Simulation summary

monoclinic HfO2 (-111) twin boundary, N on O site, substituting for O 1.4 Å from the boundary plane, charge -1, one solute atom per 1.32 nm² / r2SCAN (remark: not checked against measurements; no finite-size charge correction; the two grains differ in potential) / bulk-to-segregation-site energy difference for the solute, substitutional in bulk HfO2 as reference (negative = exothermic segregation): -0.14 eV
monoclinic Ga2O3, C_{O}-Ti_{Ga} pair, charge 0, spin 1/2, on the Ga site with 6 O at a mean 2.00 Å and the O site with 3 Ga at a mean 1.87 Å, about Cs symmetry, nucleus: O with 2 Ga at 1.85 to 2.00 Å and 1 Ti at 1.92 Å, 2.89 Å from the atom with the most spin, mean of 2 alike / r2SCAN on HSE06 geometries (remark: this charge is never the stable one) / net spin within the atom's Voronoi cell: 0.020 electrons
Br/InP(110) with 1.4 Br atoms nm⁻² adsorbed on the originally clean surface, reaction 1/2 Br2(g) → Br(surface), 1.47 nm² cell / r2SCAN+rVV10 (remark: this method missed its lab check on metals) / avg. reaction energy, zero to current coverage: -1.47 eV
formation of Rh(acac)2* + acac* from Rh(acac)3* on Rh(100), acac: acetylacetonate / RPBE//rev-vdW-DF2 (remark: DFT didn't follow the whole path; the reactant is unbound in this method, so this means little) / activation barrier relative to the adsorbed reactant: 0.81 eV
boron diffusion in the Ir lattice / PBEsol (remark: the same calculation in r2SCAN missed its lab check) / interstitial B hop barrier: 2.50 eV
clean GaN(10-10), F atom (bonded to Ga of the surface; F-surface Ga 1.75 Å) of reacted SF6 (split into F3S (on N), F (on N) and 2 × F (on Ga)), coverage 1.01 per nm² / r2SCAN on r2SCAN+rVV10 geometries (remark: other products may be lower) / ground-state q_Bader(F): -0.72 e / QTAIM charge of F in the presence of the core hole, including the hole's charge: 0.03 e / Bader electrons gained by the adsorbate upon core-hole creation (overestimates the charge transfer): 0.21
HfZrO4 [#7], Ga_{Hf}-H_{i} pair, polar orthorhombic phase, Hf and Zr in alternate (001) planes, charge -1, spin 1/2, about C1 symmetry, nucleus: O with 1 Ga at 1.87 Å, 1 Hf at 2.08 Å and 1 Zr at 2.13 Å, 1.87 Å from the atom with the most spin / HSE06 (remark: this charge is never the stable one) / smallest-magnitude principal value of the ¹⁷O hyperfine tensor: -48.8 MHz / principal component of A(¹⁷O) with the second-largest magnitude: -48.9 MHz / principal component of A(¹⁷O) with the largest absolute value: -75.4 MHz / core-polarization contribution to the ¹⁷O isotropic hyperfine coupling constant: 6.47 MHz
Ti2N [#136], vacancy-assisted Ir migration, on Ti's site, paired with a vacancy of Ti / r2SCAN (remark: not checked against measurements) / solute–vacancy binding enthalpy at 0 K (positive when the pair is bound): 0.60 eV
RhSi [#62], Ca_{Rh} center / PBEsol on r2SCAN geometries (remark: not checked against measurements) / heat of solution of calcium (references: bulk Ca and bulk Rh): 3.44 eV
SiH4 adsorbed on Si-terminated TaSi2(10-12) precovered with 6.5 I per nm², 1.53 nm² cell / rev-vdW-DF2 (remark: this method missed its lab check on clean surfaces; the surface itself rearranges; an adsorbed state may be short-lived; the search may have missed a lower arrangement of the layer) / adsorption energy (negative values indicate binding): -0.22 eV
WO2Cl2 on Si-terminated tetragonal WSi2(112) with 14.5 preadsorbed Si atoms/nm², 1.24 nm² cell / rev-vdW-DF2 (remark: this method missed its lab check on clean surfaces; the surface itself rearranges; the search may have missed a lower arrangement of the layer) / adsorption energy (negative values indicate binding): -2.22 eV
GaAs, Fe_{i} center, net spin 4 μB at charge +2 and 3 μB at charge +1, in a metastable form at charge +1 / HISS (remark: such values missed their lab check) / Franck–Condon shift dFC in charge state +2, from the geometry of charge state +1: 0.15 eV / Huang–Rhys factor in charge state +2, starting from the geometry of charge state +1: 8.6 / ħω_eff, charge state q = +2, along the +2/+1 configuration coordinate: 17 meV / Franck–Condon shift dFC in charge state +1, from the geometry of charge state +2: 0.16 eV / Huang–Rhys factor in charge state +1, starting from the geometry of charge state +2: 8.6 / ħω_eff, charge state q = +1, along the +2/+1 configuration coordinate: 18 meV
Si(110), with one H on each top Si atom, after replacing 2.4 H per nm² by I, reaction H(surface) + HI(g) → I(surface) + H2(g), 1.25 nm² cell / rev-vdW-DF2//r2SCAN+rVV10 (remark: r2SCAN+rVV10 missed its lab check on metals) / avg. reaction energy, zero to current coverage: -0.88 eV / mean energy change of the reaction on going from 0.8 nm⁻² to this coverage: -0.88 eV
a-GaZnO (Ga:Zn = 1:2), O atom (bonded to 1 Ga and 3 Zn; 3.51 Å from the defect) at an O vacancy holding one H (charge -1; as H on metal; the missing O was bonded to 1 Ga and 2 Zn; nearest metals Zn at 1.3 Å, Zn at 2.0 Å, Ga at 2.7 Å, Ga at 3.2 Å and Ga at 3.4 Å) / HSE06 on r2SCAN geometries (remark: such values missed their lab check; a learned potential made the glass; metals trap two of the electrons, and in HSE06 such forms are almost never as stable as charge +1) / ¹⁷O quadrupole coupling constant (C_Q): -2.73 MHz
aqueous ligand substitution [TaO(OH)4(H2O)]⁻ + C6H6O → [Ta(C6H5O)(OH)5]⁻ + H2O, ligand, in any protonation state: phenolate / r2SCAN-D4/SMD//B3LYP-D4 with no outer waters (remark: not checked against measurements, and ωB97M-V/SMD's mean absolute error on binding constants is 9.3 log units) / decadic logarithm of Keq at 25 °C: 2.0
the second transition state in the aqueous oxidation of the Al-P bond of AlCl2(H2O)-PH2 (a cluster model of AlP) by H2O2, 3 further explicit waters, etchant at 1 mol/L, multistep oxidation; at this point: Al-O forms / B3LYP-D4/C-PCM / interatomic distance r(Al-P) for the bond to the departing group: 2.597 Å / magnitude of the imaginary vibrational frequency: 81 cm⁻¹ / d(Al–O) of the forming bond: 2.939 Å / entering group–reaction centre–leaving group angle: 81 deg